Formula & Space group & Theory & Remark & Bulk over shear modulus & Longitudinal sound speed [km/s] & Transverse sound speed [km/s] & Mean sound speed [km/s] & Debye temperature [K] & Minimum lattice thermal conductivity [W/(m K)] \\
\hline
Ag2BaSSe3Si & P1, triclinic & r²SCAN+rVV10 & - & 2.49 & 3.54 & 1.81 & 2.03 & 207 & 0.47 \\
Y3CuS2 (yttrium copper sulfide) & Immm, orthorhombic & r2SCAN & metallic, and in good metals electrons carry most of the heat & 1.94 & 5.30 & 2.93 & 3.26 & 347 & 0.79 \\